ZrOs on InGaP2(001) | r²SCAN | interfacial energy γ: 0.38 J/m^2